Computed values

compound, space group, theory, result
Mg3Rh2Ga7, "C2/c, no. 15", r²SCAN, number of 4d electrons per rhodium atom in filled states 8.5; barycentre of the filled part of the Rh 4d band referenced to the Fermi energy -3.11 eV; number of 4s electrons per gallium atom in filled states 1.2; barycentre of the filled part of the Ga 4s band referenced to the Fermi energy -6.61 eV; number of 4p electrons per gallium atom in filled states 2.3; barycentre of the filled part of the Ga 4p band referenced to the Fermi energy -3.64 eV
LuPd2Si2, "I4/mmm, no. 139", r²SCAN, number of 3p electrons per silicon atom in filled states 3.0; barycentre of the filled part of the Si 3p band referenced to the Fermi energy -3.90 eV
LaNiRhGaSb, "P4/nmm, no. 129", r²SCAN, number of 5s electrons per antimony atom in filled states 1.5; barycentre of the filled part of the Sb 5s band referenced to the Fermi energy -10.27 eV; number of 5p electrons per antimony atom in filled states 3.3; barycentre of the filled part of the Sb 5p band referenced to the Fermi energy -3.85 eV
Na3Zn2O4, Pnnm, r²SCAN, number of 3d electrons per zinc atom in filled states 9.9; barycentre of the filled part of the Zn 3d band referenced to the Fermi energy -4.78 eV; number of 2p electrons per oxygen atom in filled states 5.3; barycentre of the filled part of the O 2p band referenced to the Fermi energy -1.76 eV
CaLa2Mn3O9, "P-3c1, no. 165", r2SCAN+U, number of 2p electrons per oxygen atom in filled states 5.0; barycentre of the filled part of the O 2p band referenced to the Fermi energy -3.87 eV
MgFeRh, "P4/nmm, no. 129", r²SCAN, number of 3d electrons per iron atom in filled states 6.6; barycentre of the filled part of the Fe 3d band referenced to the Fermi energy -3.11 eV; number of 4d electrons per rhodium atom in filled states 8.6; barycentre of the filled part of the Rh 4d band referenced to the Fermi energy -2.59 eV
Mg3Ga12Al, P4/mmm, r²SCAN, number of 4s electrons per gallium atom in filled states 1.3; barycentre of the filled part of the Ga 4s band referenced to the Fermi energy -5.62 eV; number of 4p electrons per gallium atom in filled states 2.1; barycentre of the filled part of the Ga 4p band referenced to the Fermi energy -4.11 eV; number of 3p electrons per aluminum atom in filled states 1.8; barycentre of the filled part of the Al 3p band referenced to the Fermi energy -5.09 eV
La4NiGe3, "Pmm2, no. 25", r²SCAN, number of 4s electrons per germanium atom in filled states 1.3; barycentre of the filled part of the Ge 4s band referenced to the Fermi energy -8.31 eV; number of 4p electrons per germanium atom in filled states 2.8; barycentre of the filled part of the Ge 4p band referenced to the Fermi energy -2.32 eV
LaTb3Cr4O12, Pm, r2SCAN+U, number of 3d electrons per chromium atom in filled states 4.1; mean energy of the filled chromium 3d states measured from the valence band edge -2.31 eV; number of 2p electrons per oxygen atom in filled states 4.9; mean energy of the filled oxygen 2p states measured from the valence band edge -3.24 eV
C15H8F3NO2, Cc, r2SCAN+rVV10, number of 2p electrons per carbon atom in filled states 2.6; mean energy of the filled carbon 2p states measured from the valence band edge -4.73 eV; number of 1s electrons per hydrogen atom in filled states 0.7; mean energy of the filled hydrogen 1s states measured from the valence band edge -5.43 eV; number of 2p electrons per oxygen atom in filled states 4.6; mean energy of the filled oxygen 2p states measured from the valence band edge -3.02 eV
La2Rh4GeSb3, P-4m2, r²SCAN, number of 5d electrons per lanthanum atom in filled states 2.2; barycentre of the filled part of the La 5d band referenced to the Fermi energy -2.46 eV; number of 4f electrons per lanthanum atom in filled states 0.2; barycentre of the filled part of the La 4f band referenced to the Fermi energy -1.83 eV; number of 4d electrons per rhodium atom in filled states 8.4; barycentre of the filled part of the Rh 4d band referenced to the Fermi energy -2.67 eV
Ca2Pt4Sn3Sb, "P-4m2, no. 115", r²SCAN, number of 5s electrons per antimony atom in filled states 1.7; barycentre of the filled part of the Sb 5s band referenced to the Fermi energy -10.12 eV; number of 5p electrons per antimony atom in filled states 3.5; barycentre of the filled part of the Sb 5p band referenced to the Fermi energy -4.11 eV
FeSe2O5, "C2/c, no. 15", r2SCAN+U, number of 3d electrons per iron atom in filled states 6.1; mean energy of the filled iron 3d states measured from the valence band edge -3.37 eV; number of 4p electrons per selenium atom in filled states 2.0; mean energy of the filled selenium 4p states measured from the valence band edge -6.37 eV; number of 2p electrons per oxygen atom in filled states 4.8; mean energy of the filled oxygen 2p states measured from the valence band edge -4.40 eV
Ba2CuIO6, I4/mmm, r²SCAN, number of 2p electrons per oxygen atom in filled states 5.0; barycentre of the filled part of the O 2p band referenced to the Fermi energy -3.81 eV
Li2BiSbSe4, "P2/m, no. 10", r²SCAN, number of 6s electrons per bismuth atom in filled states 2.0; mean energy of the filled bismuth 6s states measured from the valence band edge -10.40 eV; number of 6p electrons per bismuth atom in filled states 2.3; number of 5s electrons per antimony atom in filled states 2.0; mean energy of the filled antimony 5s states measured from the valence band edge -8.18 eV; number of 5p electrons per antimony atom in filled states 2.4
La4GaSe3, "Pm-3m, no. 221", r2SCAN+rVV10, number of 5d electrons per lanthanum atom in filled states 2.1; barycentre of the filled part of the La 5d band referenced to the Fermi energy -2.72 eV; number of 4f electrons per lanthanum atom in filled states 0.2; barycentre of the filled part of the La 4f band referenced to the Fermi energy -2.32 eV; number of 4s electrons per gallium atom in filled states 1.2; barycentre of the filled part of the Ga 4s band referenced to the Fermi energy -5.60 eV
Cr3Se4, "P-3m1, no. 164", r2SCAN+rVV10, number of 3d electrons per chromium atom in filled states 4.8; barycentre of the filled part of the Cr 3d band referenced to the Fermi energy -2.65 eV; number of 4p electrons per selenium atom in filled states 4.6; barycentre of the filled part of the Se 4p band referenced to the Fermi energy -3.84 eV
Ni12GaB5, Immm, r²SCAN, number of 3d electrons per nickel atom in filled states 8.8; barycentre of the filled part of the Ni 3d band referenced to the Fermi energy -2.34 eV; number of 4s electrons per gallium atom in filled states 1.3; barycentre of the filled part of the Ga 4s band referenced to the Fermi energy -8.23 eV; number of 4p electrons per gallium atom in filled states 2.6; barycentre of the filled part of the Ga 4p band referenced to the Fermi energy -4.50 eV
Sc3Zr3In, "P6_3/m, no. 176", r²SCAN, number of 5p electrons per indium atom in filled states 2.8; barycentre of the filled part of the In 5p band referenced to the Fermi energy -2.16 eV
rubidium iron pyrophosphate, "P2_1/c, no. 14", r2SCAN+U, number of 4p electrons per rubidium atom in filled states 6.0; mean energy of the filled rubidium 4p states measured from the valence band edge -8.30 eV; number of 3d electrons per iron atom in filled states 5.6; mean energy of the filled iron 3d states measured from the valence band edge -5.73 eV; number of 3p electrons per phosphorus atom in filled states 1.1; mean energy of the filled phosphorus 3p states measured from the valence band edge -5.24 eV
Y6Bi2TeSe3, "C2/m, no. 12", r2SCAN+rVV10, number of 4d electrons per yttrium atom in filled states 2.1; number of 6s electrons per bismuth atom in filled states 1.6; barycentre of the filled part of the Bi 6s band referenced to the Fermi energy -11.42 eV; number of 6p electrons per bismuth atom in filled states 3.9; barycentre of the filled part of the Bi 6p band referenced to the Fermi energy -2.79 eV; number of 5s electrons per tellurium atom in filled states 1.6
Mg4In2N, "I4_1/amd, no. 141", r²SCAN, number of 5s electrons per indium atom in filled states 1.5; barycentre of the filled part of the In 5s band referenced to the Fermi energy -5.78 eV; number of 5p electrons per indium atom in filled states 3.2; barycentre of the filled part of the In 5p band referenced to the Fermi energy -2.72 eV; number of 2p electrons per nitrogen atom in filled states 5.0; barycentre of the filled part of the N 2p band referenced to the Fermi energy -3.89 eV
YAlB4, "Pbam, no. 55", r²SCAN, number of 4d electrons per yttrium atom in filled states 2.1; barycentre of the filled part of the Y 4d band referenced to the Fermi energy -4.29 eV; number of 3p electrons per aluminum atom in filled states 1.5; barycentre of the filled part of the Al 3p band referenced to the Fermi energy -6.75 eV; number of 2p electrons per boron atom in filled states 2.6; barycentre of the filled part of the B 2p band referenced to the Fermi energy -4.82 eV
Mn3Fe, "Immm, no. 71", r²SCAN, number of 3d electrons per manganese atom in filled states 5.7; barycentre of the filled part of the Mn 3d band referenced to the Fermi energy -2.95 eV; number of 3d electrons per iron atom in filled states 7.0; barycentre of the filled part of the Fe 3d band referenced to the Fermi energy -1.64 eV